GaNiTi in P-6m2, #187 by r²SCAN => CIELAB lightness L* 77, CIE 1976 a* coordinate -2, b* coordinate in CIELAB colour space 2, C* 2
LiBa4Pu3O12 in C2/m by r²SCAN => energy above hull (E_hull) 0.0 meV atom⁻¹, crystal binding energy relative to isolated atoms 5.77 eV atom⁻¹, mass density 7.62 g/cm³, formation energy per atom including spin-orbit coupling -3.142 eV atom⁻¹
B2GeTa3 in P63/mmc, #194 by r²SCAN => shortest Ta–B distance 2.23 Å, shortest Ta–Ge distance 2.72 Å
Br8CrTl5 in Cmmm, #65 by r2SCAN+U+rVV10 shifted to the HSE06 gap => refractive index extrapolated to infinite wavelength 2.02, high-frequency dielectric constant ε∞ 4.07, n(589 nm) 2.12, optical anisotropy Δn in the long-wavelength limit 0.047, optical birefringence at 589 nm 0.059, threshold energy for direct absorption of 1 per micrometer 2.65 eV
In2MgNi3 in Cmmm, #65 by r²SCAN => DOS(EF) 0.51 per eV per atom
InGaBi in I4mm by r2SCAN+rVV10 => magnitude of the Ga quadrupole coupling constant 4.64 MHz, Ga NQR frequency ν_NQR (highest line) 2.32 MHz, bismuth electric field gradient (Vzz) -21.3 ×10²¹ V/m², quadrupole asymmetry parameter for bismuth 0.00, magnitude of the Bi quadrupole coupling constant 218 MHz, Bi NQR frequency ν_NQR (highest line) 36.3 MHz
CoSbSe in P213, #198 by r²SCAN => K/G 1.30, longitudinal sound velocity 5.29 km s⁻¹, shear wave velocity 3.26 km s⁻¹, average sound velocity 3.60 km s⁻¹, Debye temperature TD 408 K, theoretical minimum κL 0.96 W/(m K)
TmNi4As2 in P42/mnm by r²SCAN => Tm 5d orbital occupancy per atom 2.4, Ni 3d orbital occupancy per atom 8.9, centre of gravity of the occupied Ni 3d states with respect to the Fermi energy -2.02 eV, As 4s orbital occupancy per atom 1.5, centre of gravity of the occupied As 4s states with respect to the Fermi energy -12.61 eV, As 4p orbital occupancy per atom 3.8
Mg2Pt3Y3 in P63/mcm, #193 by r²SCAN => computed E_gap 0.00 eV
AuBa4Pt in P4/mmm, #123 by r²SCAN => hyperbolic bandwidth 0.00 eV, mean interband ε″ (800–2500 nm) 26
Sr6SbSe4 in Cmcm by r2SCAN+rVV10 => antimony electric field gradient (Vzz) -14.2 ×10²¹ V/m², quadrupole asymmetry parameter for antimony 0.81, magnitude of the Sb quadrupole coupling constant 186 MHz, Sb NQR frequency ν_NQR (highest line) 50.7 MHz
Pd5Y3 in Cmcm, #63 by r²SCAN => CIELAB lightness L* 75, CIE 1976 a* coordinate 2, b* coordinate in CIELAB colour space 1, C* 2
F6SrTc in R-3m, #166 by HSE => computed E_gap 4.31 eV
C7H7N5O2S in P-1, #2 by r2SCAN+rVV10 => energy separation ΔE to the next valence band 0.07 eV
Bi4O7 in P-1, #2 by r2SCAN+SOC => spin splitting ΔEVB 0.00 meV, valence-band spin-splitting strength αv 0.00 eV Å, spin splitting ΔCB 0.00 meV, coefficient α of the linear-in-k spin splitting in the conduction band 0.00 eV Å
HfZrAu2Ga2 in P-6m2 by r²SCAN => reflectance at 450 nm 47 %, reflectance at 550 nm 54 %, reflectance at 633 nm 53 %, reflectance at 650 nm 52 %
AuMoTa2 in P4/mmm, #123 by r²SCAN => avg. Bader vol. (Ta) 15.0 Å3, avg. Bader vol. (Mo) 17.2 Å3, avg. Bader vol. (Au) 21.4 Å3
C18H13FO2 in P21 by r2SCAN+rVV10 => energy separation ΔE to the next valence band 0.20 eV
CaCo3Si7 in R-3c, #167 by r²SCAN => elastic constant C11 267 GPa, elastic constant C12 99.9 GPa, elastic constant C13 73.1 GPa, elastic constant C33 357 GPa, elastic constant C44 107 GPa, elastic constant C14 -6.0 GPa
Ag5Ba in F-43m, #216 by r²SCAN => computed E_gap 0.00 eV
As4MoTa in Cm, #8 by r²SCAN => bulk modulus B0 144 GPa
La4N5Nb in I4, #79 by r²SCAN => formation energy per atom -1.47 eV atom⁻¹
CoS in P63/m, #176 by r²SCAN => shear modulus G 25.4 GPa, Young's modulus 57.1 GPa, Poisson ratio (ν) 0.13, mass density 4.06 g/cm³, bulk modulus of elasticity 25.4 GPa, Ranganathan–Ostoja-Starzewski anisotropy index 0.04 [measured: CoS (phase not stated): density = 5.45 g/cm³ (described as amorphous powder)]
DyRb2Te4Y in P2/m, #10 by r2SCAN+rVV10 => energy separation ΔE to the next valence band 0.00 eV